First-principles data

We ran GAM on FeAu (Pm3̄m, no. 221) (remark: not the ground state) and found that its volume is 16.1 Å³ per atom.